Calculated properties

Si3H8 on Co/Si-terminated CoSi(100) with 3.2 Me-amd nm⁻² preadsorbed, 1.56 nm² cell, Me-amd: N,N'-dimethylacetamidinate; rev-vdW-DF2 (remark: it may split as it lands; the layer has a lower arrangement that the search missed); shortest adsorbate-to-substrate Si–Co bond distance: 2.30 angstrom; nearest-neighbour distance from adsorbate Si to surface Si: 2.73 angstrom; shortest adsorbate-to-substrate H–Co bond distance: 1.52 angstrom; longest Si–H bond in the adsorbed species: 1.76 angstrom; longest Si-Si bond length in the adsorbate: 2.41 angstrom
cyclic surface species cyclo[C(CH2CH3)(SiCl)CHCHCHCH] on the mixed cobalt/silicon-terminated CoSi2(110) face; rev-vdW-DF2; shortest adsorbate-to-substrate Si–Co bond distance: 2.18 angstrom; nearest-neighbour distance from adsorbate Si to surface Si: 2.46 angstrom; shortest adsorbate-to-substrate C–Si bond distance: 1.95 angstrom; longest C-C bond length in the adsorbate: 1.56 angstrom; d_C–Si of the adsorbed species: 1.94 angstrom; d_Si–Cl of the adsorbed species: 2.09 angstrom